Simulation summary

r2SCAN+rVV10 predicts that silver (111) deposited on lithium gallate (100) (remark: this method failed a lab check: a work of adhesion's change between two substrates) has a work of separation of 0.63 J/m² and a work of adhesion (at most twice the metal's surface energy) of 0.63 J/m². r2SCAN with HSE06 band edges predicts that a vacant silicon site (VSi) in Ca₄SiN₄ [P2₁/c] (growth conditions giving the lowest defect formation energy) has a formation energy with Fermi level in mid gap of 4.13 eV. r2SCAN predicts that TaSe₂ [P6̄m2] has a Curie Weiss temperature of 284 K. HSE06 predicts that NaPu₄O₁₂ [C2/m] has a theoretical band gap of 1.17 eV. r2SCAN+rVV10 gives the 197Au nuclear gamma resonance (NGR) spectrum of BaAuSb [P6̄m2] a quadrupole splitting (Au) of 4.73 mm/s, a field gradient Vzz (Au) of 44.6 ×10²¹ V/m² and a field gradient's asymmetry (Au) of 0.00. r2SCAN+rVV10 predicts that La₄SnP₂ [Cmcm] has a states at Fermi level with spin-orbit coupling of 0.54 per eV per atom. r2SCAN with HSE06 band edges gives F on O's site in LaGaOS2 [Pbcm] (in the growth that favours it most) a formation energy with Fermi level at valence band top (charge +1) of -0.06 eV. r2SCAN with HSE06 band edges gives a native nitrogen interstitial (Nᵢ) in MgGeN₂ [I4̄2d] (remark: further charges may be stable) a unpaired electrons (charge +3) of 0.00. r2SCAN gives tetragonal AgGaS₂ a hole polaron mass of 0.97 m_e. r2SCAN gives NiPdPtAl [Pmmm] a field gradient Vzz (Pt) of -16.7 ×10²¹ V/m², a field gradient's asymmetry (Pt) of 0.50 and a field gradient's asymmetry (Al) of 0.20. r2SCAN+rVV10 gives silica (110) [I4̄2d] with a cadmium fluoride (111) [Fm3̄m] overlayer a work of separation of 0.49 J/m² and an interface dipole of -0.96 eV. r2SCAN gives C14 ZrV₂ a Curie temperature of 220 K, a spin wave stiffness of 577 meV Å² and an exchange stiffness of 4.6 pJ/m. r2SCAN with spin–orbit coupling predicts that Zr₂RuPtSb₂ [I4̄2d] (remark: The undoped crystal's own electrons and holes change the coefficient by 10 μV/K or more up to 10¹⁸ per cm³ at 900 K, and the second set's often at heavier doping and lower temperature too. Those values hang on the gap, and on giving electrons and holes the same relaxation time. HSE06 gives these bands a gap of 1.59 eV) has a undoped Seebeck coefficient (a, 600 K) of 118 μV/K. r2SCAN+rVV10 predicts that Fm-3m Li2Se(111) on P42/mbc PdSe(110) has a work of separation of 0.25 J/m² and an interface dipole of -1.21 eV. r2SCAN with spin–orbit coupling gives La₂Co₂Cu [Immm] an orbital moments (spins along a, La) of 0.004 μB, an orbital moments (spins along c, La) of -0.007 μB and an orbital moments (spins along c, Co) of 0.076 μB. HSE06 gives a strontium dopant on a zirconium site next to a nitrogen dopant on an oxygen site (SrZr–NO) in baddeleyite (ZrO₂) (remark: shallow levels aren't counted) a lowest stable charge of -3 e. r2SCAN+rVV10 gives UB2O6 [C2/c] (at 300 K) a median free path (heat carriers) of 7.9 nm and a median lifetime (heat carriers) of 3.2 ps. r2SCAN gives the 193Ir nuclear gamma resonance (NGR) spectrum of Co₂Ir [C2/m] a quadrupole splitting (Ir) of 0.58 mm/s, a field gradient Vzz (Ir) of 3.44 ×10²¹ V/m² and a field gradient's asymmetry (Ir) of 0.80. r2SCAN+rVV10 predicts that Cs₂IrBrCl₅ [I4mm] has a sizes of spin moments (with spin-orbit coupling, Ir) of 0.16 μB. HSE06 predicts that CuNi2O4 [Fd-3m] has a theoretical band gap of 0.37 eV. HSE06 with spin–orbit coupling gives HfS₃ [P2₁/m] a undoped conductivity over relaxation time (900 K) of 6.5e-05 ×10¹⁸ per Ω m s. r2SCAN with HSE06 band edges gives O on N's site in Mg2TaN3 [C2/m] (site 8j at 0.25 0.17 0.27, in the growth that favours it most) (remark: further charges may be stable) a formation energy with Fermi level at valence band top (charge 0) of 0.69 eV. r2SCAN+rVV10 predicts that HgIBr3 [C2/m] has a field gradient Vzz (Hg) of -53.0 ×10²¹ V/m², a field gradient's asymmetry (Hg) of 0.09, a quadrupole coupling size (Hg) of 496 MHz and a highest NQR line (Hg) of 248 MHz. r2SCAN+rVV10 predicts that La₆TcCl₁₀ [P1] has a theoretical band gap of 0.36 eV. r2SCAN with spin–orbit coupling predicts that V₂FePt₃ [Cmmm] has a magnetic anisotropy constant of 0.92 MJ/m³ and a magnetic anisotropy energy of 0.16 meV per magnetic atom. r2SCAN gives ScMg₂Co [P4mm] a Curie temperature of 331 K, a mean field temperature of 461 K, a Curie Weiss temperature of 461 K and a magnon bandwidth of 360 meV. r2SCAN predicts that La₂Mg₄RuIr [Amm2] has a field gradient Vzz (Ir) of 29.5 ×10²¹ V/m² and a field gradient's asymmetry (Ir) of 0.36. r2SCAN with spin–orbit coupling predicts that negative charge carriers (e⁻) in Ba₃AlSb₃ [Cmce] (remark: The undoped crystal's own electrons and holes change the coefficient by 10 μV/K or more up to 10¹⁸ per cm³ at 600 K and up to 10¹⁹ at 900 K, and the second set's often at heavier doping and lower temperature too. Those values hang on the gap, and on giving electrons and holes the same relaxation time. r2SCAN usually makes a gap too narrow. HSE06 gives these bands a gap of 0.80 eV) has a Seebeck coefficient at 300 K (doping 1e+21 per cm³) of -37 μV/K. r2SCAN with spin–orbit coupling predicts that K₅CuSb₂ [R3̄m] (remark: The undoped crystal's own electrons and holes change the coefficient by 10 μV/K or more up to 10¹⁸ per cm³ at 900 K, and the second set's often at heavier doping and lower temperature too. Those values hang on the gap, and on giving electrons and holes the same relaxation time. r2SCAN usually makes a gap too narrow. HSE06 gives these bands a gap of 1.34 eV) has a undoped conductivity over relaxation time (600 K) of 3.3e-05 ×10¹⁸ per Ω m s. r2SCAN with HSE06 band edges gives a niobium dopant on a zinc site (NbZn) in ZnInGaO₄ [R3m] (growth conditions giving the lowest defect formation energy) (remark: further charges may be stable) a formation energy with Fermi level in mid gap of -2.63 eV. r2SCAN predicts that Cs₂PtHg [P3̄m1] has a field gradient Vzz (Hg) of -66.1 ×10²¹ V/m², a field gradient's asymmetry (Hg) of 0.00, a quadrupole coupling size (Hg) of 619 MHz and a highest NQR line (Hg) of 309 MHz. r2SCAN gives MoCrRuPt [Pmmm] a field gradient's asymmetry (Mo) of 0.46 and a highest NQR line (Mo) of 0.318 MHz.